Relaxed structures from a DFT study of one Cd atom on free-standing monolayer 1T-PtS2 with one S vacancy in the upper face

They can include metastable forms and reference structures, such as a clean host or a free molecule. Learned potentials proposed many of the starting structures, and made any amorphous part.

A slab (CdPt16S31), relaxed in r2SCAN+rVV10:
48
Lattice="14.0943 0 0 -7.0471 12.206 0 0 0 16" pbc="T T F"
S 7.046 2.036 6.534
S 3.628 2.096 6.474
S 10.462 2.097 6.477
S 5.285 5.088 6.534
S 8.806 5.087 6.536
S 7.045 8.018 6.483
S -0.002 8.139 6.549
S -0.003 2.004 6.607
S -1.761 5.082 6.552
S 1.756 5.082 6.55
S -3.53 8.145 6.556
S 3.525 8.146 6.556
S -5.314 11.203 6.609
S -1.771 11.189 6.553
S 1.767 11.19 6.555
S 5.309 11.203 6.612
Pt 1.783 1.031 7.825
Pt 5.288 1.025 7.788
Pt 8.801 1.025 7.79
Pt 12.308 1.031 7.829
Pt -0.002 4.068 7.807
Pt 3.529 4.071 7.786
Pt 7.045 4.069 7.78
Pt 10.56 4.071 7.789
Pt -1.764 7.121 7.797
Pt 1.76 7.121 7.796
Pt 5.286 7.113 7.793
Pt 8.804 7.113 7.793
Pt 7.045 10.146 7.833
Pt -3.527 10.174 7.812
Pt -0.002 10.173 7.798
Pt 3.522 10.174 7.815
S 7.044 0 9.048
S 5.29 3.057 9.036
S 8.799 3.057 9.038
S -3.523 6.104 9.049
S -0.002 6.108 9.045
S 3.52 6.103 9.047
S 7.045 6.093 9.04
S -1.758 9.153 9.048
S 1.753 9.152 9.048
S 3.534 0.008 9.056
S 10.555 0.008 9.058
S 1.771 3.061 9.053
S 12.32 3.062 9.055
S 5.28 9.143 9.06
S 8.81 9.143 9.06
Cd 0 0.005 9.526

A slab (CdPt16S31), relaxed in r2SCAN+rVV10:
48
Lattice="14.0943 0 0 -7.0471 12.206 0 0 0 16" pbc="T T F"
Cd 12.227 3.088 5.687
S 0.021 2.018 7.694
S -1.768 5.108 7.739
S 5.298 11.183 7.725
S 3.531 2.034 7.806
S 7.037 2.032 7.828
S 10.542 2.016 7.761
S 1.777 5.088 7.757
S 5.289 5.081 7.811
S 8.791 5.086 7.794
S -3.528 8.143 7.795
S -0.01 8.146 7.79
S 3.529 8.14 7.775
S 7.049 8.13 7.799
S -5.291 11.197 7.751
S -1.772 11.2 7.793
S 1.751 11.203 7.791
Pt 12.389 0.987 8.921
Pt 1.712 0.984 8.974
Pt 10.583 4.049 9.005
Pt 0 4.06 8.964
Pt 3.508 4.054 9.042
Pt -1.767 7.13 9.046
Pt 1.762 7.122 9.017
Pt 5.291 7.141 9.043
Pt 8.799 7.139 9.046
Pt -3.539 10.18 9.02
Pt -0.006 10.178 9.032
Pt 3.532 10.182 9.002
Pt 7.045 10.222 8.953
Pt 5.254 1.015 9.059
Pt 8.813 1.014 9.067
Pt 7.044 4.069 9.066
S 10.655 0.006 10.242
S -1.722 2.998 10.213
S 1.704 3.011 10.241
S 5.27 3.053 10.311
S 8.836 3.061 10.293
S 0.003 6.076 10.251
S 3.521 6.106 10.271
S 7.043 6.115 10.305
S 10.566 6.078 10.264
S -1.772 9.202 10.302
S 1.769 9.159 10.264
S 5.309 9.214 10.255
S 8.775 9.21 10.264
S -3.572 12.188 10.29
S -0.046 12.187 10.313

A slab (CdPt16S31), relaxed in r2SCAN+rVV10:
48
Lattice="14.0943 0 0 -7.0471 12.206 0 0 0 16" pbc="T T F"
Cd -0.001 0.001 5.698
S -0.002 2.046 7.686
S -5.278 11.184 7.686
S 5.274 11.185 7.686
S 3.545 2.049 7.775
S 7.045 2.04 7.808
S 10.545 2.049 7.776
S -1.763 5.087 7.788
S 1.759 5.087 7.788
S 5.287 5.085 7.808
S 8.803 5.085 7.808
S -3.526 8.139 7.788
S -0.002 8.139 7.787
S 3.522 8.139 7.788
S 7.045 8.112 7.776
S -1.765 11.19 7.788
S 1.76 11.19 7.788
Pt 1.714 0.992 8.9
Pt 12.376 0.992 8.901
Pt 7.045 10.226 8.901
Pt 5.262 1.016 9.04
Pt 8.828 1.016 9.041
Pt -0.002 4.067 9.024
Pt 3.509 4.053 9.04
Pt 10.581 4.053 9.041
Pt -1.766 7.12 9.03
Pt 1.761 7.12 9.03
Pt 5.292 7.141 9.041
Pt 8.798 7.141 9.041
Pt -3.529 10.175 9.024
Pt -0.002 10.175 9.03
Pt 3.524 10.174 9.025
Pt 7.045 4.07 9.062
S 3.433 0.011 10.236
S 10.657 0.01 10.237
S 1.724 2.972 10.236
S 12.367 2.972 10.236
S 5.335 9.228 10.236
S 8.755 9.228 10.236
S 7.045 0.006 10.275
S 5.274 3.047 10.301
S 8.816 3.047 10.302
S -0.002 6.143 10.299
S 3.526 6.102 10.275
S 7.045 6.115 10.302
S 10.564 6.102 10.276
S -1.73 9.136 10.3
S 1.726 9.136 10.299

A slab (CdPt16S31), relaxed in r2SCAN+rVV10:
48
Lattice="14.0943 0 0 -7.0471 12.206 0 0 0 16" pbc="T T F"
Cd 7.045 9.746 6.146
S 7.045 7.42 6.803
S 7.045 2.001 7.344
S 3.583 2.091 7.334
S 10.507 2.091 7.335
S 5.245 4.986 7.29
S 8.845 4.986 7.291
S -1.771 5.102 7.348
S 1.766 5.102 7.348
S -3.522 8.161 7.267
S -0.002 8.155 7.324
S 3.517 8.161 7.267
S -1.773 11.208 7.342
S 1.768 11.208 7.342
S -0.002 2.091 7.356
S -5.331 11.254 7.388
S 5.327 11.254 7.389
Pt 5.295 7.092 8.436
Pt 8.794 7.092 8.436
Pt 5.256 1.015 8.611
Pt 8.834 1.015 8.611
Pt 1.705 1.084 8.559
Pt 12.385 1.084 8.559
Pt 7.045 4.037 8.556
Pt -0.002 4.116 8.603
Pt 3.514 4.075 8.615
Pt 10.575 4.075 8.615
Pt -1.773 7.15 8.566
Pt 1.769 7.15 8.566
Pt -3.551 10.173 8.558
Pt -0.002 10.188 8.582
Pt 3.547 10.173 8.558
Pt 7.045 10.358 8.79
S 7.045 6.109 9.714
S 3.45 0.007 9.83
S 7.045 0 9.846
S 10.64 0.007 9.83
S 5.287 3.057 9.848
S 8.803 3.057 9.848
S -0.002 6.163 9.832
S 3.571 6.175 9.798
S 10.519 6.175 9.799
S 5.34 9.135 9.752
S 8.75 9.135 9.752
S -1.797 9.187 9.801
S 1.793 9.187 9.801
S -1.731 3.051 9.855
S 1.726 3.051 9.854

A slab (CdPt16S31), relaxed in r2SCAN+rVV10:
48
Lattice="14.0943 0 0 -7.0471 12.206 0 0 0 16" pbc="T T F"
S -4.946 11.285 6.44
S 4.942 11.285 6.44
S -0.002 2.065 6.565
S 3.662 2.148 6.588
S 10.427 2.148 6.588
S -1.749 11.215 6.65
S 1.744 11.215 6.65
S 7.045 2.123 6.673
S -1.776 5.106 6.686
S 1.772 5.106 6.687
S -0.002 8.139 6.701
S 5.325 5.179 6.805
S 8.765 5.179 6.805
S -3.54 8.111 6.803
S 3.536 8.111 6.803
S 7.045 8.374 7.394
Pt 1.83 1.077 7.737
Pt 12.26 1.077 7.737
Cd 7.045 11.276 7.729
Pt 5.291 1.053 7.904
Pt 8.798 1.053 7.904
Pt -0.002 4.06 7.891
Pt 3.521 4.079 7.948
Pt 10.569 4.078 7.948
Pt -0.002 10.195 7.914
Pt 7.045 4.094 8.025
Pt -1.741 7.112 7.98
Pt 1.737 7.112 7.98
Pt -3.452 10.193 7.951
Pt 3.448 10.194 7.951
Pt 5.207 7.115 8.185
Pt 8.883 7.115 8.185
S 3.502 0.062 9.107
S 10.588 0.062 9.107
S 1.733 2.986 9.099
S 12.357 2.986 9.099
S 7.045 0.019 9.161
S 5.268 3.045 9.213
S 8.822 3.045 9.213
S -0.002 6.062 9.203
S -1.707 9.167 9.221
S 1.703 9.167 9.221
S -3.425 6.035 9.276
S 3.421 6.035 9.277
S 7.045 6.047 9.421
Pt 7.045 9.34 9.464
S -4.817 9.075 9.56
S 4.813 9.076 9.56
